Computed values

MgS [P3m1] | hybrid DFT (HSE06) | theoretical direct gap E_g,dir: 4.527 eV
CaAl₂O₄ [P2₁/m] | HSEsol | theoretical direct gap E_g,dir: 6.771 eV
BaNiO3 [P63mc], +0.75% biaxial strain in the (0001) plane | hybrid DFT (HSE06) | theoretical direct gap E_g,dir: 3.170 eV
K7AgO4 [Imm2] | hybrid DFT (HSE06) | theoretical direct gap E_g,dir: 1.653 eV